First-principles data

| Crystal | Symmetry | Case | Functional | Result |
|---|---|---|---|---|
| ordered Si0.5Ge0.25Sn0.25 | P-4m2 | substitutional antimony on the tin site, 1 out of 8 | GGA-PBEsol | lattice constant a 4.078 Å; lattice constant c 5.792 Å; mean distance from the doped site to its 4 nearest neighbours 2.598 Å; change in volume per atom 0.259 % |
| WMo2Co2 (110) surface | I4mm | 10.9 Å thick film | N12 | magnetic moment 0.21 μB/atom |